HSE06 hybrid DFT gives LuY3O6 [C2] a high-frequency dielectric constant ε_∞ of 3.57, a refractive index (RI) of 1.89, a birefringence magnitude of 0.002, an electronic zero-frequency reflectivity R(0) of 0.095 and an α_el of 16.1 Å³ per formula unit.